{"compound": "cubic Cu (copper)", "space_group": "Fm-3m", "system": "Zn impurity on the (111) surface, stepped (557) without reconstruction, close-packed A step with fourfold microfacet, 12.4 Å terrace width, 7.6 Å of step per Zn", "method": "r²SCAN+rVV10 on rescaled PBEsol geometries", "remark": "this method missed its lab check", "step binding energy (most stable step site vs. most stable terrace site, positive if the step is favored) [eV]": 0.06, "change in step energy per unit length on moving Zn from the terrace to the step [meV/Å]": -8, "dilute-limit Boltzmann estimate of log10(best step site occupancy/best terrace site occupancy) at 25 °C": 1.0, "dilute-limit Boltzmann estimate of log10(best step site occupancy/best terrace site occupancy) at 200 °C": 0.6, "dilute-limit Boltzmann estimate of log10(best step site occupancy/best terrace site occupancy) at 400 °C": 0.4}